Computed values

## amorphous SiO₂ with 4.1 Si-CH₃ groups/nm², C atom (bonded to 2 H, O and C; one of 4 alike) of intact adsorbed Hf(OEt)4, areal coverage of 0.34 per square nanometer
r2SCAN ΔSCF on r2SCAN+rVV10 geometries results
remark: not checked against measurements; one small patch, and a learned potential made the glass
core-level C 1s binding-energy shift (relative to C bonded to 2 H, O and C in gaseous Hf(OEt)4): -0.93 eV
initial-state part of the C 1s shift (relative to C bonded to 2 H, O and C in gaseous Hf(OEt)4): -0.26 eV
final-state (screening) part of the C 1s shift (relative to C bonded to 2 H, O and C in gaseous Hf(OEt)4): -0.67 eV

## amorphous HfO₂ with 6.7 F atoms/nm², C atom (bonded to 3 H and Al, and to Hf of the surface) of intact adsorbed AlMe3, areal coverage of 0.84 per square nanometer
HSE06 ΔSCF on r2SCAN+rVV10 geometries results
remark: not checked against measurements; one small patch, and a learned potential made the glass; the surface is metastable, as it has a lower form
C 1s core-electron binding energy shift (ΔCEBE) relative to C attached to 3 H and Al in an isolated Al(CH3)3 molecule: -0.24 eV

## pristine Cu₂O (111) facet, C atom (in C4H10AlO; bonded to 3 H and C) of reacted AlMe2(OiPr) (split into C4H10AlO (on Cu and O) and CH3 (on O)), areal coverage of 0.81 per square nanometer
r2SCAN ΔSCF on r2SCAN+rVV10 geometries results
remark: not checked against measurements; another termination may be more stable; the surface is metastable, as it has a lower form; includes a rearrangement of the slab; other products may be lower
C 1s binding energy shift relative to C bonded to 3 H and C in gas-phase AlMe2(OiPr): -0.17 eV
initial-state part of the C 1s shift (relative to C bonded to 3 H and C in gaseous AlMe2(OiPr)): 1.12 eV
C 1s final-state (relaxation) shift relative to C bonded to 3 H and C in gas-phase DMAI: -1.29 eV

## Mo(110) with half a monolayer of O adsorbed at three-fold hollows in a (2×1) pattern, C atom (bonded to 3 H and N; one of 6 alike) of intact adsorbed ZrCp(NMe2)3, areal coverage of 0.89 per square nanometer
r2SCAN ΔSCF on r2SCAN+rVV10 geometries results
remark: not checked against measurements; at best metastable, as a reacted form is lower
C 1s XPS chemical shift vs. C bonded to 3 H and N in gas-phase CpZr[N(CH3)2]3 (adsorbate-free surface work function added): -0.49 eV
initial-state part of the C 1s shift (relative to C bonded to 3 H and N in gaseous ZrCp(NMe2)3, after adding the adsorbate-free surface's work function): 1.47 eV

## Ti(0001) (clean surface), C atom (in C3H7O; bonded to H, O and 2 C) of reacted iPrOH (split into C3H7O (on Ti) and H (on Ti)), areal coverage of 0.84 per square nanometer
PBEsol ΔSCF on r2SCAN+rVV10 geometries results
remark: not checked against measurements; other products may be lower
core-level C 1s binding-energy shift (relative to C bonded to H, O and 2 C in gaseous iPrOH, after adding the adsorbate-free surface's work function): -1.08 eV

## bare W(110), C atom (in C6H14N; bonded to H, N and 2 C; one of 2 alike) of the adsorbed product of the step SiH3(NiPr2) → SiH3* + NiPr2*, coverage 0.88 per nm²
r2SCAN ΔSCF on r2SCAN+rVV10 geometries results
remark: not checked against measurements; the product may have lower forms
core-level C 1s binding-energy shift (relative to C bonded to H, N and 2 C in gaseous SiH3(NiPr2), after adding the adsorbate-free surface's work function): -0.89 eV
initial-state part of the C 1s shift (relative to C bonded to H, N and 2 C in gaseous SiH3(NiPr2), after adding the adsorbate-free surface's work function): 1.80 eV
final-state (screening) part of the C 1s shift (relative to C bonded to H, N and 2 C in gaseous SiH3(NiPr2), after adding the adsorbate-free surface's work function): -2.69 eV

## Si₀.₅Ge₀.₅(100) with every Si–Ge dimer saturated by OH (on Si) and H (on Ge), adjacent dimers in a row oppositely oriented, C atom (in C2H5Zn; bonded to 3 H and C) of the adsorbed product of the step O-H* + ZnEt2 → O-ZnEt* + C2H6, areal coverage of 0.82 per square nanometer
HSE06 ΔSCF on r2SCAN+rVV10 geometries results
remark: not checked against measurements; one random arrangement of the alloy; the product may have lower forms
core-level C 1s binding-energy shift relative to C bonded to 3 H and C in gaseous ZnEt2: -0.64 eV

## nitrided SiO2 on the polar faces of 4H-SiC, C atom (bonded to 1 H at 1.11 Å and 3 Si at 1.87 to 1.93 Å; bonded to the added H; 0.9 Å into the 4H-SiC from the interface at the Si face (0001) of 4H-SiC) at interstitial H (charge +1; 2.0 Å into the 4H-SiC from the interface at the Si face (0001) of 4H-SiC) in a stack
r2SCAN ΔSCF on HSE06 geometries results
remark: atoms' shifts narrowly missed their lab check; one small model of the interface
C 1s BE shift vs. the same atom without the defect: 0.84 eV

## bare silicon (111) in the adatom and rest-atom (2×2) reconstruction, C atom (bonded to H, C and N; one of 2 alike) of intact adsorbed pyridine, areal coverage of 0.65 per square nanometer
r2SCAN ΔSCF on r2SCAN+rVV10 geometries results
remark: not checked against measurements; the real surface's full reconstruction is left out; less sure, as electrons probably drifted into a level that the hole pulls down
CLS of C 1s relative to C bonded to H, N and C in gaseous pyridine (C5H5N): -1.69 eV
final-state (screening) part of the C 1s shift (relative to C bonded to H, N and C in gaseous pyridine): -2.23 eV

## pristine GaN (101̄0) facet, C atom (bonded to 3 H and C; one of 2 alike) of intact adsorbed iPrOH, areal coverage of 1.01 per square nanometer
HSE06 ΔSCF on r2SCAN+rVV10 geometries results
remark: not checked against measurements; at best metastable, as a reacted form is lower
core-level C 1s binding-energy shift relative to C bonded to 3 H and C in gaseous iPrOH, a mean over 2 such atoms: -0.65 eV

## Ru(0001) (clean surface), C atom (bonded to H and 2 C, and to Ru of the surface; one of 4 alike) of intact adsorbed HfCp2Cl2, areal coverage of 0.99 per square nanometer
RPBE ΔSCF on r2SCAN+rVV10 geometries results
remark: not checked against measurements; partly dissociated, with a bond stretched by over 18%
core-level C 1s binding-energy shift (relative to C bonded to H, 2 C and Hf in gaseous HfCp2Cl2, after adding the adsorbate-free surface's work function): -1.37 eV

## Ir(111) (clean surface), C atom (in C14H17Ru; bonded to H, 2 C and Ru; one of 7 alike) of the adsorbed product of the step Ru(EtCp)2 → C14H17Ru* + H* (Ru(EtCp)2 dissociates at a C-H bond of an ethyl's CH3), areal coverage of 0.98 per square nanometer
PBEsol ΔSCF on r2SCAN+rVV10 geometries results
remark: not checked against measurements; the product may have lower forms; a charge-transfer final state, so the main line may lie higher
core-level C 1s binding-energy shift (relative to C bonded to H, 2 C and Ru in gaseous Ru(EtCp)2, the lower in binding energy of 2 such, after adding the adsorbate-free surface's work function): 0.51 eV

## clean NiSi(010) surface (indexed in Pnma with b as the shortest axis), C atom (bonded to H, 2 C and Ru; one of 5 alike) of intact adsorbed RuCp2, areal coverage of 0.89 per square nanometer
r2SCAN ΔSCF on r2SCAN+rVV10 geometries results
remark: not checked against measurements; the thin slab distorts; the surface is metastable, as it has a lower form; partly dissociated, with a bond stretched by over 18%
EB(C 1s) + Φ(adsorbate-free surface) − EB(C 1s, C bonded to H, 2 C and Ru in RuCp2 gas): -0.46 eV
initial-state part of the C 1s shift (relative to C bonded to H, 2 C and Ru in gaseous RuCp2, after adding the adsorbate-free surface's work function): 1.67 eV
final-state (screening) part of the C 1s shift (relative to C bonded to H, 2 C and Ru in gaseous RuCp2, after adding the adsorbate-free surface's work function): -2.13 eV

## Ni(111) (clean surface), C atom (in C2H5S; bonded to 3 H and C) of reacted EtSH (split into C2H5S (on Ni) and H (on Ni)), areal coverage of 1.20 per square nanometer
PBEsol ΔSCF on r2SCAN+rVV10 geometries results
remark: not checked against measurements; other products may be lower; the hole is probably overscreened in this small cell
core-level C 1s binding-energy shift (relative to C bonded to 3 H and C in gaseous EtSH, after adding the adsorbate-free surface's work function): -0.84 eV

## bare Al(111), C atom (in C8H13Pt; bonded to 3 H and Pt; one of 2 alike) of the adsorbed product of the step Pt(MeCp)Me3 → Pt(MeCp)Me2* + Me*, coverage 0.91 per nm²
RPBE ΔSCF on r2SCAN+rVV10 geometries results
remark: not checked against measurements; the product may have lower forms
C 1s XPS chemical shift vs. C bonded to 3 H and Pt in gas-phase (MeCp)PtMe3 (adsorbate-free surface work function added): -1.41 eV

## unterminated 4H-SiC(112̄0) surface, C atom (bonded to H and 2 C, and to Si of the surface) of intact adsorbed pyridine, areal coverage of 0.93 per square nanometer
PBEsol ΔSCF on r2SCAN+rVV10 geometries results
remark: not checked against measurements
core-level C 1s binding-energy shift (relative to C bonded to H and 2 C in gaseous pyridine, 1.39 and 1.39 Å from its heavy neighbours): -1.46 eV